{"compound": "V6C5", "space_group": "P3112, no. 151", "method": "DFT-r2SCAN", "modulus of rigidity [GPa]": 186, "tensile modulus [GPa]": 447, "Poisson ratio (ν)": 0.20, "mass density [g cm⁻³]": 5.69, "K [GPa]": 250, "elastic anisotropy index Aᵁ": 0.04}
{"compound": "NaCuIrBr6", "space_group": "P-31c", "method": "r2SCAN+rVV10", "formation energy [eV per atom]": -0.65}
{"compound": "Ba3Pt2As4", "space_group": "C2/m", "method": "r2SCAN+rVV10", "computed Eg^SOC [eV]": 0.00}
{"compound": "Nb2MnRu", "space_group": "Fm-3m", "method": "DFT-r2SCAN", "Nb 4d projected DOS at the Fermi level (states/eV per Nb atom)": 0.68, "Mn 3d projected DOS at the Fermi level (states/eV per Mn atom)": 1.10, "Ru 4d projected DOS at the Fermi level (states/eV per Ru atom)": 0.49}
{"compound": "CaMg4Zn", "space_group": "Pmma, no. 51", "method": "DFT-r2SCAN", "density of states at the Fermi level [per eV per atom]": 0.43}
{"compound": "ScInBr4", "space_group": "C2/m, no. 12", "method": "r2SCAN+rVV10", "magnitude of the In quadrupole coupling constant [MHz]": 78.9, "highest pure quadrupole resonance frequency of indium [MHz]": 12.8}
{"compound": "LiLa4Cd3", "space_group": "I4/mmm, no. 139", "method": "DFT-r2SCAN", "density of states at the Fermi level [per eV per atom]": 0.91}
{"compound": "TlBiSnCl6", "space_group": "P42nm, no. 102", "method": "r2SCAN+rVV10", "volume [Å³/atom]": 33.1}